| Crystal | Space group | System | Theory | Result | expt. |
|---|---|---|---|---|---|
| ordered GeTe$_{0.5}$S$_{1.5}$ | C2 | uniaxial strain ε = +1% along [010] | HSE06 | lattice parameter along the a axis 10.71 Å; b-axis lattice constant 5.846 Å; c lattice constant 6.185 Å; crystal density 3.665 g/cm3; mean nearest-neighbour (NN) spacing 2.287 Å; minimum first-shell distance around Ge 2.230 Å | - |
| YLu$_2$TaO$_7$ (yttrium lutetium tantalum oxide) | Cmcm | (001) in-plane biaxial strain of +2.25% | HSE06 | lattice parameter along the a axis 7.519 Å; b-axis lattice constant 10.61 Å; c lattice constant 7.320 Å; crystal density 8.324 g/cm3; mean nearest-neighbour (NN) spacing 2.093 Å; minimum first-shell distance around Y 2.295 Å | - |
| β-GaSe | - | uniaxial strain ε = -0.5% along [0001] | HSE06+D3 | lattice parameter along the a axis 3.761 Å; c lattice constant 16.30 Å; crystal density 4.945 g/cm3; mean nearest-neighbour (NN) spacing 2.453 Å; minimum first-shell distance around Ga 2.448 Å; longest Ga–X distance (X = first-shell neighbor) 2.458 Å | unstrained GaSe (hexagonal, P63/mmc): a = 3.755, c = 15.94 Å, density = 5.03 g/cm³ |
| TlSe-type In$_{0.5}$Ga$_{0.5}$Te | - | - | r2SCAN | lattice parameter along the a axis 8.536 Å; c lattice constant 6.786 Å; crystal density 5.907 g/cm3; mean nearest-neighbour (NN) spacing 2.838 Å | - |
| Ti-Al compound Ti$_3$Al$_7$ | C2/m | - | r2SCAN | lattice parameter along the a axis 14.48 Å; b-axis lattice constant 3.895 Å; c lattice constant 5.628 Å; crystal density 3.528 g/cm3; mean nearest-neighbour (NN) spacing 2.726 Å; conventional unit cell angle β 99.58 deg | - |
| Ti-Co-Cu-Rh compound Ti$_2$Co$_4$CuRh | P4/mmm | P = 5 GPa | PBEsol | lattice parameter along the a axis 3.616 Å; c lattice constant 13.97 Å; crystal density 9.056 g/cm3; mean nearest-neighbour (NN) spacing 2.494 Å; minimum first-shell distance around Cu 2.469 Å; longest Cu–X distance (X = first-shell neighbor) 2.557 Å | - |
| Y$_2$Ga$_2$Ge$_2$N | I4/mmm | P = 2.5 GPa | r2SCAN | lattice parameter along the a axis 4.225 Å; c lattice constant 14.34 Å; crystal density 6.184 g/cm3; mean nearest-neighbour (NN) spacing 2.366 Å; minimum first-shell distance around Y 2.287 Å; longest Y–X distance (X = first-shell neighbor) 2.287 Å | - |
| Ba-Ca-Pb compound BaCaPb | Pnma | P = 3 GPa | r2SCAN | lattice parameter along the a axis 8.674 Å; b-axis lattice constant 5.235 Å; c lattice constant 9.405 Å; crystal density 5.982 g/cm3; mean nearest-neighbour (NN) spacing 3.301 Å; minimum first-shell distance around Ba 3.523 Å | - |